Calculated properties

We ran HSEsol on alpha-cristobalite-like CO2 and found that its calculated band gap is 8.83 eV.
We ran hybrid DFT (HSE06) on TlAlSb2 (space group P-4m2) and found that its calculated band gap is 0.16 eV.
We ran HSE06@PBE on LiSbO2 (space group C2/c) and found that its calculated band gap is 1.42 eV.
When a two-dimensional crystal of ordered W0.5Mo0.5Se2 is calculated with DFT (PBE), the calculated band gap is 1.47 eV.